Simulation summary

When a Zn atom (bonded to 4 O; 3.15 Å from the defect) at an O vacancy (charge +2; the missing O was bonded to 2 In and 2 Zn; nearest metals Zn at 2.0 Å, In at 2.2 Å, In at 2.5 Å, Zn at 2.6 Å and Ga at 3.1 Å) in amorphous InGaZnO<sub>4</sub> is calculated with r²SCAN (remark: such values missed their lab check; a learned potential made the glass; includes a lasting rearrangement of the glass), the ⁶⁷Zn C_Q is 19.8 MHz and the electric field gradient asymmetry parameter is 0.24.